r2SCAN meta-GGA gives AgTe3 (space group Im-3m, no. 229) a root-mean-square Fermi velocity of 8.88 10⁵ m/s, a plasma frequency along a of 6.53 eV, a plasma frequency along b of 6.53 eV and a plasma frequency along c of 6.53 eV.
r2SCAN meta-GGA gives moncheite (platinum ditelluride) a root-mean-square Fermi velocity of 6.59 10⁵ m/s, a plasma frequency along a of 4.44 eV, a plasma frequency along b of 4.44 eV, a plasma frequency along c of 4.13 eV and a mean plasma frequency within the layers in r2SCAN of 4.44 eV.
r2SCAN meta-GGA predicts that GaMg2Pd2 (space group C2/c, no. 15) has a root-mean-square Fermi velocity of 7.08 10⁵ m/s, a plasma frequency along a of 4.22 eV, a plasma frequency along b of 3.81 eV and a plasma frequency along c of 6.25 eV.
r2SCAN meta-GGA predicts that Hf3C2O (space group Immm) has a root-mean-square Fermi velocity of 8.63 10⁵ m/s, a plasma frequency along a of 6.41 eV, a plasma frequency along b of 7.13 eV and a plasma frequency along c of 4.69 eV.
r2SCAN meta-GGA predicts that InPd2Se3 (space group P-3m1, no. 164) has a root-mean-square Fermi velocity of 4.24 10⁵ m/s, a plasma frequency along a of 3.22 eV, a plasma frequency along b of 3.22 eV and a plasma frequency along c of 2.59 eV.
r2SCAN meta-GGA gives S2Sc3Si (space group Immm, no. 71) a root-mean-square Fermi velocity of 6.63 10⁵ m/s, a plasma frequency along a of 3.89 eV, a plasma frequency along b of 4.49 eV and a plasma frequency along c of 4.03 eV.
r2SCAN meta-GGA gives Nb3Al3C (space group Fd-3m) a root-mean-square Fermi velocity of 3.14 10⁵ m/s, a plasma frequency along a of 2.55 eV, a plasma frequency along b of 2.55 eV and a plasma frequency along c of 2.55 eV.
r2SCAN meta-GGA gives BaBiHg2 (space group Pnma, no. 62) a root-mean-square Fermi velocity of 4.75 10⁵ m/s.